Simulation summary

According to DFT-r2SCAN, the barium tin zinc antimonide BaSnZnSb2 (space group Cmc21) has a mean atomic volume of 31.8 Å3/atom.